Computed values

PdSe2 (Pa-3), (100) surface, 12.6 Å film
functional: PBEsol
mean distance to the nearest neighbour: 2.458 Å
distance between the film's outermost nuclei: 10.83 Å
shortest distance between two atoms: 2.400 Å

InN, (10-10) film, about 12 Å thick, with Ga for the outermost In
functional: PBEsol
mean distance to the nearest neighbour: 2.036 Å
height between the outermost atoms: 9.734 Å
distance from a replaced site to the nearest atom of the rest of the film: 1.820 Å

(001) Ta2NbC3 surface (No. 139), film thickness 6.7 Å
functional: PBE
mean distance to the nearest neighbour: 2.167 Å
distance between the film's outermost nuclei: 4.668 Å
shortest distance between two atoms: 2.089 Å

(100) TiMo surface (No. 65), film thickness 7.8 Å
functional: PBEsol
mean distance to the nearest neighbour: 2.567 Å
distance between the film's outermost nuclei: 6.147 Å
shortest distance between two atoms: 2.518 Å

Ce2NAs, slab cut parallel to the (11-20) plane, ~8 Å thick, indexed on the ordered crystal's axes, outermost Ce replaced by Y
functional: PBEsol
mean distance to the nearest neighbour: 2.376 Å
height between the outermost atoms: 6.458 Å
distance from a replaced site to the nearest atom of the rest of the film: 2.229 Å

Ir3CuCo2Al6 (P-3m1), (10-10) surface, 3.6 Å film
functional: PBE
mean distance to the nearest neighbour: 2.425 Å
distance between the film's outermost nuclei: 2.765 Å
shortest distance between two atoms: 2.350 Å

aluminum chloride (No. 12), 2D form, 2L
functional: r2SCAN+D3(BJ)
mean distance to the nearest neighbour: 2.318 Å
height between the outermost atoms: 8.477 Å

(100) Cu3In2AlO6 surface (No. 12), film thickness 10.1 Å
functional: PBEsol
mean distance to the nearest neighbour: 1.878 Å
distance between the film's outermost nuclei: 8.523 Å
shortest distance between two atoms: 1.784 Å

(010) Ga3As2Sb surface (No. 44), film thickness 6.2 Å
functional: PBEsol
mean distance to the nearest neighbour: 2.497 Å
distance between the film's outermost nuclei: 4.596 Å
shortest distance between two atoms: 2.467 Å

FeNiB2 (P21/m), (010) surface, 10.6 Å film
functional: PBEsol
remark: doubtful
mean distance to the nearest neighbour: 1.923 Å
distance between the film's outermost nuclei: 8.960 Å
shortest distance between two atoms: 1.755 Å

Zr2SnPtSe8, 2D form
functional: LDA
mean distance to the nearest neighbour: 2.564 Å
height between the outermost atoms: 3.231 Å
lattice constant a: 7.414 Å
lattice constant b: 12.69 Å
mean distance from Sn to its 6 nearest neighbours: 2.688 Å
mean distance from Pt to its 6 nearest neighbours: 2.518 Å

(010) PdNiSi2 surface (No. 31), film thickness 10.7 Å
functional: PBEsol
mean distance to the nearest neighbour: 2.329 Å
distance between the film's outermost nuclei: 9.506 Å
shortest distance between two atoms: 2.248 Å

(311) gold surface, film thickness 3.7 Å
functional: PBEsol
mean distance to the nearest neighbour: 2.772 Å
distance between the film's outermost nuclei: 2.281 Å
shortest distance between two atoms: 2.772 Å

(010) Pb6S5Se surface (No. 12), film thickness 18.9 Å
functional: PBEsol
mean distance to the nearest neighbour: 2.835 Å
distance between the film's outermost nuclei: 16.68 Å
shortest distance between two atoms: 2.753 Å

(010) CoFe surface (No. 11), film thickness 6.0 Å
functional: PBE
mean distance to the nearest neighbour: 2.408 Å
distance between the film's outermost nuclei: 4.022 Å
shortest distance between two atoms: 2.384 Å

(100) niobium dioxide surface (No. 12), film thickness 12.2 Å
functional: r²SCAN
mean distance to the nearest neighbour: 1.916 Å
distance between the film's outermost nuclei: 11.91 Å
shortest distance between two atoms: 1.777 Å

(001) TiNiSi2 surface (No. 59), film thickness 4.8 Å
functional: PBEsol
mean distance to the nearest neighbour: 2.357 Å
distance between the film's outermost nuclei: 2.676 Å
shortest distance between two atoms: 2.310 Å

SnO2 (I4/m), (100) surface, 16.0 Å film
functional: PBEsol
mean distance to the nearest neighbour: 2.043 Å
distance between the film's outermost nuclei: 15.56 Å
shortest distance between two atoms: 1.992 Å

(001) SrCaGe surface (No. 62), film thickness 18.4 Å
functional: PBE
mean distance to the nearest neighbour: 3.102 Å
distance between the film's outermost nuclei: 16.97 Å
shortest distance between two atoms: 3.002 Å

β-InSe (P63/mmc), sheet, 2 layers
functional: PBE+D3(BJ)
mean distance to the nearest neighbour: 2.664 Å
height between the outermost atoms: 13.77 Å
mean spacing of the layers: 8.387 Å

(11-20) NiAs-type chromium antimonide surface, film thickness 5.9 Å
functional: PBEsol
mean distance to the nearest neighbour: 2.660 Å
distance between the film's outermost nuclei: 3.923 Å
shortest distance between two atoms: 2.657 Å

(010) IrAgTe4 surface (No. 14), film thickness 13.2 Å
functional: PBEsol
mean distance to the nearest neighbour: 2.647 Å
distance between the film's outermost nuclei: 11.75 Å
shortest distance between two atoms: 2.538 Å

MoW2SeS5, 2D form
functional: PBEsol
mean distance to the nearest neighbour: 2.409 Å
height between the outermost atoms: 3.288 Å
lattice constant a: 5.480 Å
lattice constant b: 9.492 Å
mean distance from Mo to its 6 nearest neighbours: 2.418 Å
mean distance from W to its 6 nearest neighbours: 2.417 Å

niobium, slab cut parallel to the (110) plane, around 9 angstroms thick, outermost niobium swapped out for tungsten
functional: PBE
mean distance to the nearest neighbour: 2.673 Å
height between the outermost atoms: 6.609 Å
distance from a replaced site to the nearest atom of the rest of the film: 2.673 Å

(11-20) KYS2 surface (No. 166), film thickness 8.1 Å
functional: r²SCAN
mean distance to the nearest neighbour: 2.762 Å
distance between the film's outermost nuclei: 6.418 Å
shortest distance between two atoms: 2.588 Å

(11-20) MgCdTe2 surface (No. 156), film thickness 7.0 Å
functional: PBE
mean distance to the nearest neighbour: 2.781 Å
distance between the film's outermost nuclei: 5.053 Å
shortest distance between two atoms: 2.743 Å

CdHgS2, slab cut parallel to the (11-20) plane, thickness ≈ 8 Å, indexed as {110} in the underlying cubic cell, Te substituted for the outermost S
functional: PBE
mean distance to the nearest neighbour: 2.578 Å
height between the outermost atoms: 7.697 Å
distance from a replaced site to the nearest atom of the rest of the film: 2.761 Å

(11-20) IrAuIn4 surface (No. 166), film thickness 4.6 Å
functional: PBE
mean distance to the nearest neighbour: 2.733 Å
distance between the film's outermost nuclei: 2.537 Å
shortest distance between two atoms: 2.676 Å

Ti2SiGe (C2/m), (100) surface, 4.3 Å film
functional: PBEsol
mean distance to the nearest neighbour: 2.612 Å
distance between the film's outermost nuclei: 2.202 Å
shortest distance between two atoms: 2.594 Å

(100) Sr2HfSnO6 surface (No. 87), film thickness 5.7 Å
functional: PBEsol
mean distance to the nearest neighbour: 2.078 Å
distance between the film's outermost nuclei: 4.879 Å
shortest distance between two atoms: 1.905 Å

GeSiO4 (P21/c), (001) surface, 7.0 Å film
functional: PBEsol
mean distance to the nearest neighbour: 1.704 Å
distance between the film's outermost nuclei: 6.532 Å
shortest distance between two atoms: 1.630 Å

(010) GeSi3C3Sn surface (No. 8), film thickness 3.4 Å
functional: PBEsol
mean distance to the nearest neighbour: 1.903 Å
distance between the film's outermost nuclei: 2.693 Å
shortest distance between two atoms: 1.686 Å